Simulation summary

K2Na2PdSe3 (Cmcm, #63) was studied in r²SCAN+rVV10, where its magnetization M equals 0.00 μB per atom.

Within r2SCAN meta-GGA, La2Ti3O9 (Cmmm) is found to have a magnetization M of 0.00 μB per atom.